Calculated properties

Calculations on HfCl4 adsorbed on a-HfO2 with 6.7 F/nm² (A = 1.19 nm² per cell) with rev-vdW-DF2//r2SCAN+rVV10 (remark: not checked against measurements; includes a rearrangement of the surface; one patch of a glass that a learned potential made; the slab has a lower form) yield a molecular adsorption energy (negative if bound) of -1.41 eV.

Calculations on the reaction Si-H* + Ru(tmm)(CO)3 → Si-Ru(CO)3(tmm·H)* (Ru(tmm)(CO)3 = tricarbonyl(trimethylenemethane)ruthenium) on OH- and H-passivated Si(100)-(2×1) with one of each on every dimer and the OH groups lined up on a single side of the row (surface cell area 1.18 nm², p = 10 Pa) with transition-state theory on r2SCAN+rVV10 (remark: this method missed its lab check on sticking probabilities; from a constrained structure, not a true saddle; with estimated vibrations) yield a lg(A/s⁻¹) for the forward reaction of the adsorbed reactant, T = 250 °C of 12.2 and a base-10 logarithm of the unimolecular rate constant from the adsorbed state in s⁻¹ at 250 °C of -2.7.

With transition-state theory on rev-vdW-DF2//r2SCAN+rVV10, we obtain for (ethylcyclopentadienyl)(pyrrolyl)ruthenium adsorbed on clean TiN(100) (A = 1.16 nm² per cell) (remark: not checked against measurements; a lower, reacted state exists) a kB T² d ln k_des/dT for molecular desorption at 250 °C of 1.34 eV, a log10(k_des/s⁻¹) for molecular desorption at 150 °C of 2.3, a log10(k_des/s⁻¹) for molecular desorption at 250 °C of 5.4, a log10(k_des/s⁻¹) for molecular desorption at 350 °C of 7.4 and a log10(k_des/s⁻¹) for molecular desorption at 450 °C of 8.9.

With transition-state theory on optB88-vdW//r2SCAN+rVV10, we obtain for the reaction MoO2Br2 → MoO2Br* + Br* on bare TaN(100), cubic phase, distorted (surface cell area 1.54 nm², p = 10 Pa) (remark: r2SCAN+rVV10 missed its lab check on sticking probabilities; a structure isn't fully relaxed; its electronic state is in doubt; other bonds change too; the ideal slab's distortion is peculiar to this cell; the product can fall back, so it assumes a further step that takes 1 s) a log10 of the net rate per site in s⁻¹ at 150 °C, for this reaction in the absence of competing ones of -2.8, a log10 of the net rate per site in s⁻¹ at 250 °C, for this reaction in the absence of competing ones of -2.1, a log10 of the net rate per site in s⁻¹ at 350 °C, for this reaction in the absence of competing ones of -1.7 and a log10 of the net rate per site in s⁻¹ at 450 °C, for this reaction in the absence of competing ones of -1.4.

Calculations on the reaction Hf(NMe2)4 → C8H23HfN4* + H* (by C-H scission; Hf(NMe2)4 = tetrakis(dimethylamido)hafnium) at a full inhibitor layer of (3-aminopropyl)triethoxysilane (bound by APTES → SiC7H18NO2* + C2H5O*; 1.3 per nm²) on clean (110) surface of tungsten (A = 1.48 nm² per cell) with optB88-vdW//r2SCAN+rVV10 (remark: not checked against measurements; the reference layer relaxed to a lower form) yield an energy of the transition state with respect to the separated reactants of 1.04 eV and a transition-state destabilization by the inhibitor (positive if raised), inhibited minus uninhibited surface at their respective best sites of 3.96 eV.

With r2SCAN+rVV10, we obtain for the reaction C4H11O3Si* + H2 → Si(nBu)(OH)3 + H* at a full inhibitor layer of butyltrihydroxysilane (bound by Si(nBu)(OH)3 + NH2* → SiC4H11O3* + NH3; 3.4 per nm²) on a-Si3N4 with 4.3 NH2/nm² and 4.3 NH/nm² (A = 1.16 nm² per cell) (remark: its edge-sharing tetrahedra may be unusually reactive; one patch of a glass that a learned potential made; the slab has a lower form) a product-state length of the newly formed H–Si bond of 1.47 Å.

Calculations on the reaction O-H* + Mo(cht)(CO)3 → O-Mo(CO)3(cht·H)* (Mo(cht)(CO)3 = tricarbonyl(cycloheptatriene)molybdenum) on native oxide of Co metal (wurtzite CoO(0001) model, 5.7 bridging OH groups per nm²) (A = 1.40 nm² per cell) with rev-vdW-DF2//r2SCAN+rVV10 (remark: r2SCAN+rVV10 missed its lab check on barriers; includes a rearrangement of the surface; the adsorbed molecule has a nearly broken bond; this method nearly closes the oxide's gap) yield an activation energy Ea referenced to the adsorbed state of 1.22 eV.

Calculations on the reaction Ru(tmm)(CO)3 → Ru(tmm)(CO)2* + CO* (Ru(tmm)(CO)3 = tricarbonyl(trimethylenemethane)ruthenium) at a full inhibitor layer of butanoic acid (bound by nPrCOOH → C4H7O2* + ½ H2; 6.1 per nm²), less one molecule per cell, on clean (111) surface of copper (A = 1.48 nm² per cell) with rev-vdW-DF2//r2SCAN+rVV10 (remark: not checked against measurements; an unconfirmed saddle; the inhibitors move aside, over an unknown barrier) yield an energy of the transition state with respect to the separated reactants of 2.20 eV, an activation energy Ea referenced to the adsorbed state of 2.53 eV and a transition-state destabilization by the inhibitor (positive if raised), inhibited minus uninhibited surface at their respective best sites of 2.25 eV.

Calculations on the reaction C4H9S* → C4H8 + SH* at a full inhibitor layer of butanethiol (bound by BuSH → C4H9S* + H*; 4.4 per nm²) on adsorbate-free (010) face of NiSi (Miller indices referred to the Pnma cell with b shortest) (A = 1.13 nm² per cell) with rev-vdW-DF2//r2SCAN+rVV10 (remark: r2SCAN+rVV10 missed its lab check on layers' densities and losses; the slab has a lower form) yield an activation barrier of 1.41 eV, a reaction energy before product desorption of 0.97 eV, a ΔE_rxn (separated products) of 1.45 eV and an E_des of the gaseous product of 0.48 eV.

With rev-vdW-DF2//r2SCAN+rVV10, we obtain for the reaction [C4H9S]* + ZnEt2 → Et* + [C4H9S]ZnEt* (ZnEt2 = diethylzinc) at a full inhibitor layer of butanethiol (bound by BuSH → C4H9S* + ½ H2; 5.9 per nm²), less one molecule per cell, on bare Mo(110) (1.54 nm² cell) (remark: not checked against measurements) a ΔE, separated reactants → adsorbed products of -0.24 eV.

With transition-state theory on optB88-vdW//r2SCAN+rVV10, we obtain for the reaction Ru(EtCp)2 → C14H17Ru* + H* (by C-H scission; Ru(EtCp)2 = bis(ethylcyclopentadienyl)ruthenium) on clean (10-10) surface of ruthenium (surface cell area 0.92 nm², p = 10 Pa) (remark: r2SCAN+rVV10 missed its lab check on sticking probabilities; crowded by its periodic images; its electronic state is in doubt; r2SCAN+rVV10's magnetism here may be an artefact) a decadic logarithm of the reverse reaction rate constant, k in s⁻¹, at 250 °C of 7.0 and a log10 of the reactive uptake coefficient at 250 °C of 0.0.

Calculations on the reaction C4H7O* + H2 → butanal + H* at a full inhibitor layer of butanal (bound by butanal → C4H7O* + ½ H2; 6.1 per nm²) on clean (0001) surface of cobalt (surface cell area 1.47 nm², p = 10 Pa) with transition-state theory on r2SCAN+rVV10 (remark: this method missed its lab check on layers' densities and losses; a higher saddle may lie on the way; an upper limit; the reference surface relaxed to a lower form; the surface rearranged as it relaxed) yield a log10 of the net rate per site in s⁻¹ at 150 °C, for this reaction in the absence of competing ones of -3.4, a log10 of the net rate per site in s⁻¹ at 250 °C, for this reaction in the absence of competing ones of -2.3, a log10 of the net rate per site in s⁻¹ at 350 °C, for this reaction in the absence of competing ones of -1.6 and a log10 of the net rate per site in s⁻¹ at 450 °C, for this reaction in the absence of competing ones of -1.0.